Calculated properties

Q: What does HSE06 hybrid DFT give for a Ni_Al center in amorphous aluminum-nitrogen-oxygen (42.9 at.% Al, 14.3 at.% N and 42.9 at.% O) (site average) (remark: this method failed its lab check in oxides; a learned potential made the glass; only 1 of 6 sites gave a value)?
A: The U_eff (q = 0) is 1.84 eV.